Computed values

We ran the RPA on a reaction (on r2SCAN's orbitals, with some energies from r2SCAN+U) on monoclinic FeTiO₃ (Cc, no. 9) (remark: from its rivals) and found that its RPA-calculated mean Li half-cell voltage on discharge to 1.5 V is 2.21 V.